At the r2SCAN+rVV10 level, the (001) GeSe surface (Cc) shows a specific surface energy of 0.2 J/m2.